DFT results

(0001) trigonal Te surface, 6.0 Å film | PBEsol+D3(BJ) | electron affinity 4.98 eV [lab value: Te (P3121): electron affinity 4.6 eV]
(1 0 0) monoclinic Cs1 In1 Se3 surface [P2_1/c], 8.0 Å film | r²SCAN+rVV10 | electron affinity 2.73 eV
orthorhombic ordered Zr0.75Ti0.25Se2 [Pmm2], 2D sheet, 2 layers | LDA (remark: doubtful) | electron affinity 5.73 eV
InGa5P6 [Cm], (010) surface, 5.8 Å film | r²SCAN | electron affinity 5.07 eV
(1 1 0) tetragonal C1 Na1 surface [I4_1/acd], 11.8 Å film | AM05 | electron affinity 1.35 eV
ZrSSe [P3m1], sheet, 1 layer | PBE+D3(BJ) | electron affinity 5.14 eV
perovskite NaSbO3 [Pnma], (100) surface, 8.2 Å film | r²SCAN | electron affinity 4.95 eV
Sb2Se3 [Pnma], sheet, 2 layers | PBE+D3 | electron affinity 4.24 eV [lab value: Sb2Se3 (Pnma): electron affinity 4.15 eV]